DFT results

compound & space group & system & method & remark & result \\
\hline
wurtzite gallium(III) nitride & P63mc & Be_Ga–O_N center, charge 0, C3v symmetry, local vibrational mode: the 4th highest of 4, shared by the defect's Be and O, in a phonon gap & DFT (r2SCAN) & - & proportion of the vibrational mode's kinetic energy localised on the beryllium of the defect 0.45; proportion of the vibrational mode's kinetic energy localised on the oxygen of the defect 0.21; KE(N)/KE(mode) for N at 1.73 Å from defect Be (higher ratio of 2 such atoms) 0.05; mode kinetic energy fraction on N at 1.73 Å from the defect Be atom (lower value of 2 such neighbors) 0.05; squared amplitude of the normalised mass-weighted eigenvector on one N atom at a distance of 1.74 Å from the defect Be 0.05; fraction of the mode's kinetic energy on a Ga atom 1.96 Å from the defect's O atom (largest fraction among 3 such atoms) 0.02 \\
silicon-I & - & Zn_Si–H_i center, charge -1, Cs symmetry, local vibrational mode: the 2nd highest of 2 & DFT (r2SCAN) & less sure, as it changed much in a smaller cell & proportion of the vibrational mode's kinetic energy localised on the hydrogen of the defect 0.83; squared amplitude of the normalized mass-weighted eigenvector on a Si atom 1.50 Å from the defect H 0.12; squared amplitude of the normalized mass-weighted eigenvector on a Zn atom 1.72 Å from the defect H 0.02; displacement angle θ relative to ⟨100⟩ (defect H) 27 degrees \\
α-Al2O3 & R-3c & Hf on Al's site next to interstitial O, charge +1, C1 symmetry, local vibrational mode: the highest of 2, mainly a stretch of O-O & DFT (r2SCAN) & - & proportion of the vibrational mode's kinetic energy localised on the oxygen of the defect 0.54; mode kinetic energy fraction on O at 1.42 Å from the defect's O 0.40; squared amplitude of the normalised mass-weighted eigenvector on one Al atom at a distance of 1.73 Å from the defect O 0.04; angle between the c axis and the displacement of the defect O atom 82 degrees \\
4H-silicon carbide & - & P_Si–C_i center, 4H polytype, charge 0, Cs symmetry, local vibrational mode: the 3rd highest of 4, mostly of atoms other than the defect's C and P, in a phonon gap & DFT (r2SCAN) & - & squared amplitude of the normalized mass-weighted eigenvector on a Si atom 2.22 Å from the defect C 0.05 \\
baddeleyite-type hafnium dioxide & - & C_O–Mg_Hf center, charge +2, at a 3-fold site of O, C1 symmetry, local vibrational mode: the 3rd highest of 3 & DFT (r2SCAN) & may lie within the host's longitudinal optical band & squared amplitude of the normalised mass-weighted eigenvector on one O atom at a distance of 1.33 Å from the defect C 0.43; squared amplitude of the normalised mass-weighted eigenvector on one O atom at a distance of 1.31 Å from the defect C 0.34; proportion of the vibrational mode's kinetic energy localised on the carbon of the defect 0.20 \\
wurtzite zinc(II) oxide & - & N_O–N_O center, charge +2, C1 symmetry, local vibrational mode: the only one, mainly a stretch of N-N & DFT (r2SCAN) & the structure may be metastable in r2SCAN; the structure changed as it relaxed & mode kinetic energy fraction on the second of the defect's two N atoms 0.50; fraction of the mode's kinetic energy on one of the two N atoms of the defect 0.50; angle between the c axis and the displacement of the other of the two N atoms in the defect 53 degrees \\
diamond-cubic germanium & Fd-3m & P_Ge–F_i center, at the measured lattice, charge 0, C3v symmetry, local vibrational mode: the highest of 2, 2-fold degenerate & DFT (r2SCAN) & the cell may be too small & proportion of the vibrational mode's kinetic energy localised on the phosphorus of the defect 0.76; fraction of the mode's kinetic energy on a Ge atom 2.41 Å from the defect's P atom (largest fraction among 3 such atoms) 0.06; squared amplitude of the normalized mass-weighted eigenvector on a Ge atom 2.41 Å from the defect P, 2nd largest of 3 such values 0.06; 3rd highest kinetic energy distribution (KED) fraction among the 3 germanium atoms 2.41 Å from the defect's phosphorus 0.06; squared amplitude of the normalized mass-weighted eigenvector on a Ge atom 2.09 Å from the defect F 0.02 \\
alpha-quartz SiO2 & P3221 & B on Si's site next to P on Si's site, charge +1, C1 symmetry, local vibrational mode: the 2nd highest of 2, in a phonon gap & DFT (r2SCAN) & - & squared amplitude of the normalised mass-weighted eigenvector on one O atom at a distance of 1.45 Å from the defect B 0.55; proportion of the vibrational mode's kinetic energy localised on the boron of the defect 0.10; fractional contribution to the mode kinetic energy from a Si atom in the neighbourhood of the defect 0.09; squared amplitude of the normalised mass-weighted eigenvector on one O atom at a distance of 1.44 Å from the defect B 0.08; proportion of the vibrational mode's kinetic energy localised on the phosphorus of the defect 0.04; squared amplitude of the normalised mass-weighted eigenvector on one O atom at a distance of 1.51 Å from the defect P 0.04 \\
β-gallia & - & Li_Ga–N_O center, charge 0, at a 6-fold site of Ga and a 3-fold site of O, C1 symmetry, local vibrational mode: the only one, mainly a stretch of O-N & DFT (r2SCAN) & - & proportion of the vibrational mode's kinetic energy localised on the nitrogen of the defect 0.56; squared amplitude of the normalised mass-weighted eigenvector on one O atom at a distance of 1.37 Å from the defect N 0.43 \\
HZO & Pc & Sc_Hf–H_i center, polar orthorhombic phase, Hf and Zr in alternate (001) planes, charge -2, C1 symmetry, local vibrational mode: the highest of 3 & DFT (r2SCAN) & - & proportion of the vibrational mode's kinetic energy localised on the hydrogen of the defect 0.98 \\
bixbyite In2O3 & Ia-3 & Ge on In's site next to N on O's site, charge 0, C1 symmetry, local vibrational mode: the only one & DFT (r2SCAN) & - & proportion of the vibrational mode's kinetic energy localised on the nitrogen of the defect 0.80; squared amplitude of the normalised mass-weighted eigenvector on one O atom at a distance of 2.68 Å from the defect N 0.06; displacement angle θ relative to ⟨110⟩ (defect N) 8 degrees \\
rock-salt magnesia & - & B_Mg–B_Mg center, charge 0, C2 symmetry, local vibrational mode: the 2nd highest of 6, shared by the defect's B and B & DFT (r2SCAN) & the structure may be metastable in r2SCAN & mode kinetic energy fraction on the second of the defect's two B atoms 0.35; fraction of the mode's kinetic energy on one of the two B atoms of the defect 0.34; KE(O)/KE(mode) for O at 1.49 Å from defect B (higher ratio of 2 such atoms) 0.10; mode kinetic energy fraction on O at 1.49 Å from the defect B atom (lower value of 2 such neighbors) 0.09; squared amplitude of the normalised mass-weighted eigenvector on one O atom at a distance of 1.60 Å from the defect B 0.02; squared amplitude of the normalised mass-weighted eigenvector on one O atom at a distance of 1.61 Å from the defect B 0.02 \\
2H-tungsten diselenide & - & O_Se center, 2H polytype, at the measured lattice, charge 0, C3v symmetry, local vibrational mode: the 2nd highest of 3, 2-fold degenerate & DFT (r2SCAN) & - & proportion of the vibrational mode's kinetic energy localised on the oxygen of the defect 0.96 \\
beta-silicon nitride & - & C_i center, charge +3, Cs symmetry, local vibrational mode: the 2nd highest of 3 & DFT (r2SCAN) & - & proportion of the vibrational mode's kinetic energy localised on the carbon of the defect 0.62; squared amplitude of the normalised mass-weighted eigenvector on one N atom at a distance of 1.42 Å from the defect C 0.18; KE(N)/KE(mode) for N at 1.44 Å from defect C (higher ratio of 2 such atoms) 0.05; mode kinetic energy fraction on N at 1.44 Å from the defect C atom (lower value of 2 such neighbors) 0.04; angle between the c axis and the displacement of the defect C atom 86 degrees \\
ZB indium(III) phosphide & - & Si_In–V_In center, charge -2, Cs symmetry, local vibrational mode: the 2nd highest of 6 found about its light atoms & DFT (r2SCAN) & further local modes may be missing & proportion of the vibrational mode's kinetic energy localised on the silicon of the defect 0.57; squared amplitude of the normalized mass-weighted eigenvector on a P atom 2.33 Å from the defect Si 0.20; greater of the fractional contributions to the mode kinetic energy from the 2 P neighbours 2.34 Å away from the Si of the defect 0.10; lesser of the fractional contributions to the mode kinetic energy from the 2 P neighbours 2.34 Å away from the Si of the defect 0.08; displacement angle θ relative to ⟨100⟩ (defect Si) 21 degrees \\
m-zirconium oxide & - & Ti_Zr–O_i center, charge 0, C1 symmetry, local vibrational mode: the only one, mainly a stretch of O-O & DFT (r2SCAN) & the structure may be metastable in r2SCAN & proportion of the vibrational mode's kinetic energy localised on the oxygen of the defect 0.50; mode kinetic energy fraction on O at 1.47 Å from the defect's O 0.49 \\